DFT results

At the GW (G0W0@PBE) level, SrTiO3 in Amm2, no. 38 shows a calculated band-gap energy of 3.5 eV. In experiments on SrTiO3 (Pm-3m), the band gap is 3.2 eV (298 K).
At the DFT (PBE) level, PbSnSSe in R3m, no. 160 (-0.8% biaxial strain in the (0001) plane) shows a calculated band-gap energy of 0.0 eV.